Computed values

compound; space group; functional; result
monoclinic Cu2O4Sm; C2/c; r²SCAN; "me* at 17° from c 0.73 mₑ; electron effective mass along b 0.87 mₑ; conduction-band effective mass 17° off the bc-plane normal 8.5 mₑ"
orthorhombic Au2Ba3Zn2; Immm; r²SCAN; "EFG Vzz (Zn) 5.07 ×10²¹ V/m²; Zn quadrupolar asymmetry parameter ηQ 0.48; absolute value of the nuclear quadrupole coupling constant of zinc 15.0 MHz; Zn NQR frequency ν_NQR (highest line) 4.31 MHz"